| Compound | Case | Functional | Remark | Top optical phonon [cm-1] |
|---|---|---|---|---|
| Sb2SeTe2 | sheet, -1% biaxial strain in its plane | GGA-PBE | without LO-TO splitting | 182 |